formula	space group	method	elastic modulus C33 [GPa]	elastic modulus C44 [GPa]	Poisson's ratio (Hill)	longitudinal wave speed cL in a polycrystal [km/s]	S-wave velocity of the polycrystalline material [km/s]	Debye temperature from elastic constants [K]
Au4Y2Mg3	P-3m1	DFT-PBEsol	81.87	16.58	0.412	3.261	1.259	155.5